DFT results

V2CrO3F3 (P21) was studied in PBE+U, where its formation energy equals -2.8 eV/atom.

SnGe3Si12 (R3m) was studied in GGA-PBEsol, where its formation energy equals 0.0 eV/atom.

AuPdSnBi intermetallic (P3m1) was studied in MACE-MPA-0 (machine-learned potential), where its formation energy equals -0.3 eV/atom.

Within r²SCAN, Pb2SSe (R-3m) is found to have a formation energy of -0.7 eV/atom.